Simulation summary

Formula	Symmetry	Case	Functional	Remark	Result
hexagonal InGaTeSe	P-6m2	-	r2SCAN+rVV10	-	net magnetization 0.00 μ_B/atom
monoclinic CoRuSbTe3	P21	(100) surface plane, ISPIN = 1	r2SCAN+rVV10	-	surface energy σ 1.12 J m⁻²
triclinic Ag7ZnGa7RhTe4S12	P1	-	r²SCAN	-	ΔHf -0.50 eV atom⁻¹
rhombohedral Ti2AlC	R-3m	neutral aluminum vacancy	r²SCAN	-	vacancy-induced change in total magnetic moment 4.04 Bohr magnetons
monoclinic Hf5NbSi10As2	P21/m	-	r²SCAN	-	mean atomic volume 16.4 Å^3/atom
tetragonal tungsten bronze Ba3Ta5O15	-	neutral oxygen vacancy, O-rich	r²SCAN	-	defect formation enthalpy ΔHf 6.28 eV
tetragonal LiTi3Cu2	P4/nmm	-	r2SCAN+rVV10	-	compression modulus 64 GPa
tetragonal PbGd4Se3	I4/mmm	-	r2SCAN+rVV10, Reuss's bound at 300 K	-	r2SCAN Reuss-averaged bulk modulus at 300 K 69.4 GPa
rhombohedral LaMoS3	R-3	neutral molybdenum vacancy, Mo-rich	r²SCAN	-	defect formation enthalpy ΔHf 1.40 eV
orthorhombic HgSiI2	Pmma	(100) surface plane	r2SCAN+rVV10	-	surface energy σ 0.07 J m⁻²
orthorhombic Sr7In3O2	Cmmm	-	r²SCAN	the magnetic order is undecided	net magnetization 0.02 μ_B/atom
RaAl3	Cmcm	no spin	r²SCAN	-	mass density 4.59 g/cm³; E_coh per atom 3.21 eV atom⁻¹; electronic density of states at the Fermi level N(EF) 0.373 per eV per atom
monoclinic AgAu2Sc2InO6	C2/m	-	HSEsol	-	ΔHf -1.96 eV atom⁻¹
orthorhombic BeThN2	Pnma	-	r²SCAN	-	mean atomic volume 12.1 Å^3/atom
tetragonal Ti3Ru5B2	P4/mbm	(311) surface plane	r²SCAN	-	surface energy σ 2.77 J m⁻²
orthorhombic RaSrTa2O7	Immm	-	HSE	-	computed minimum direct energy gap 4.18 eV; computed fundamental gap including spin–orbit effects 3.73 eV; mass density 8.04 g/cm³; energy above the lowest-energy combination of other phases -19 meV per atom